First-principles data

1. TaSn$_2$SSe$_5$ (space group Cm), neutral V$_\text{Se}$ (site 3 of 5), relative to the pure elements, supercell of 27 atoms: SevenNet-0 (machine-learned potential) (remark: doubtful: it includes the strain energy of another functional's geometry) formation energy 0.94 eV
2. ordered YTa$_{0.5}$Nb$_{0.5}$O$_4$ (space group C2): evGW0@r2SCAN calculated band gap 5.91 eV
3. In2PSb (space group P-1), Ge substituting for P (6-fold site), 1 in 9: hybrid DFT (HSE06) substitution energy 0.45 eV
4. intermetallic Cu$_3$Al (space group P6$_3$/mmc), (0001) surface, 8.4-Å-thick slab: DFT (PBEsol) (remark: doubtful) density of states within about 0.2 eV of the Fermi level 0.391 states/eV per atom